Calculations on YTi2O5 (Pmn21) with r²SCAN+U yield a ρ$_{calc}$ of 4.30 g/cm^3 and a decomposition energy ΔE$_d$ (compound minus competing phases) of 71 meV/atom.

Calculations on TlSn$_2$Se$_3$ (#71) with r²SCAN+rVV10 yield a current spin polarization P (majority minus minority) of 0.00 %, an rms Fermi velocity of 6.82 10⁵ m/s, a smallest principal plasma frequency of 3.67 eV, a ρλ product of 19.9 10⁻¹⁶ Ω m², a resistivity–mean free path product along the most favorable axis of 13.5 10⁻¹⁶ Ω m² and a resistivity times electron mean free path along the axis where the product is largest of 27.1 10⁻¹⁶ Ω m².

With G0W0 with spin-orbit coupling, we obtain for Mg$_2$HgF$_6$ (#162) a calculated E$_g$ of 7.0 eV.

With r2SCAN, we obtain for Ti3Si4 (Cmcm) an avg. imaginary dielectric constant from band-to-band transitions (800–2500 nm) of 39.0, a volume-normalized absorption cross-section of a small spherical particle in water, averaged over λ = 700–1350 nm of 4.8 μm² per μm³ and a volume-normalized absorption cross-section of a small spherical particle in water, averaged over λ = 400–700 nm of 12.4 μm² per μm³.

Calculations on Sr$_3$P$_{14}$ (#14) with r2SCAN yield an E$_f$ of -0.6 eV atom⁻¹.

With Boltzmann equation in the hybrid HSE06, with Ga's mass set to 280, we obtain for Tb$_3$GaTe$_2$ (#71) (temperature: 300, mass of: Ga, mass: 280.0) (remark: without scattering by electrons; metallic, and in good metals electrons carry most of the heat; the lattice part leaves out scattering by electrons, so may be too high) a ⟨κ$_l$⟩ (300 K, BTE, HSE06, one element assigned a different mass) of 8.61 W m-1 K-1, a κ$_L$ along the highest-κ$_L$ direction with one element's mass modified (BTE, HSE06, 300 K) of 13.18 W m-1 K-1, a smallest eigenvalue of κ$_{lat}$ (HSE06, phonon BTE, T = 300 K, one element's mass altered) of 5.83 W m-1 K-1, a phonon thermal conductivity anisotropy (highest/lowest direction) at room temperature from the Boltzmann equation in HSE06, with mass substitution on one element of 2.26, an isotopically pure κ$_{lat}$ at room temperature (orientational average, phonon BTE, HSE06, mass substitution on one element) of 8.81 W m-1 K-1 and a κ$_L$ along a at room temperature (HSE06 BTE, one element's mass changed) of 6.82 W m-1 K-1.

With HSE06, we obtain for MoTeSe (#164) a calculated min. direct gap of 1.65 eV and a calculated E$_{gap}$ with SO coupling of 0.88 eV.

With r²SCAN+rVV10, we obtain for Be$_2$TeSe (#115) an E$_f$ of -0.7 eV atom⁻¹.

With r2SCAN, we obtain for the (110) surface of MgHgZn2S4 (I-4) (remark: perhaps lowered by a distortion) a surface energy σ of 0.8 J/m².

Calculations on In$_2$S$_3$ (#167) with HSEsol yield a total magnetic moment per atom of 0.0 μB/atom.

Calculations on ZrTiInN (#164) (temperature: 300) with Boltzmann equation in PET-OMat, on a structure that the potential relaxed and DFT didn't (remark: without scattering by electrons or spins; metallic, and in good metals electrons carry most of the heat; the lattice part leaves out scattering by electrons, so may be too high) yield a MLIP-BTE ⟨κ$_{lat}$⟩ at room temperature of 11.50 W m-1 K-1, a κ$_L$ along the highest-κ$_L$ direction (BTE, MLIP, 300 K) of 14.81 W m-1 K-1, a smallest eigenvalue of κ$_{lat}$ (ML potential, phonon BTE, T = 300 K) of 4.87 W m-1 K-1, a max-to-min anisotropy ratio of the phonon thermal conductivity at room temperature from BTE calculations with a machine-learned force field of 3.04, a MLIP-BTE average κ$_{lat}$ at room temperature with no isotope scattering of 12.22 W m-1 K-1 and a phonon thermal conductivity along a at room temperature from the BTE with MLIP force constants of 14.81 W m-1 K-1.

With strained cells' stresses (r²SCAN+rVV10), we obtain for CdSiSb2 (I-42d) a longitudinal elastic stiffness given to AMSET of 88 GPa.